AlH(CH3)F* on Al/Ru-terminated RuAl(110) by detailed balance with unit sticking on RPBE//rev-vdW-DF2 (remark: the same calculation in rev-vdW-DF2 missed its lab check on binding energies; some starts fell apart, so it may be short-lived) -> log10 of the desorption rate constant in s⁻¹ (200 °C) -4.1, log10 of the desorption rate constant in s⁻¹ (300 °C) -0.4, log10 of the desorption rate constant in s⁻¹ (400 °C) 2.2
Al(CH3O)(CH3)2 adsorbed on Al-terminated D023-ZrAl3(110) by detailed balance with unit sticking on rev-vdW-DF2 (remark: this method missed its lab check on binding energies; some starts fell apart, so it may be short-lived) -> log10 of the desorption rate constant in s⁻¹ (200 °C) -1.2, log10 of the desorption rate constant in s⁻¹ (300 °C) 2.2, log10 of the desorption rate constant in s⁻¹ (400 °C) 4.6
Hacac adsorbed on Al/Cu-terminated θ-CuAl2(101), Hacac: acetylacetone (enol) by detailed balance with unit sticking on rev-vdW-DF2 (remark: this method missed its lab check on binding energies) -> log10 of the desorption rate constant in s⁻¹ (200 °C) 6.2, log10 of the desorption rate constant in s⁻¹ (300 °C) 8.3, log10 of the desorption rate constant in s⁻¹ (400 °C) 9.8
CH2CNH on Al-terminated NiAl(100) by detailed balance with unit sticking on r2SCAN+rVV10//rev-vdW-DF2 (remark: the same calculation in rev-vdW-DF2 missed its lab check on binding energies) -> log10 of the desorption rate constant in s⁻¹ (200 °C) -19.8, log10 of the desorption rate constant in s⁻¹ (300 °C) -13.1, log10 of the desorption rate constant in s⁻¹ (400 °C) -8.5
Al(CH3)ClI adsorbed on η2-CuAl(001) terminated by Al and Cu (axes b < c < a) by detailed balance with unit sticking on r2SCAN+rVV10//rev-vdW-DF2 (remark: the same calculation in rev-vdW-DF2 missed its lab check on binding energies) -> log10 of the desorption rate constant in s⁻¹ (200 °C) -6.0, log10 of the desorption rate constant in s⁻¹ (300 °C) -1.9, log10 of the desorption rate constant in s⁻¹ (400 °C) 0.9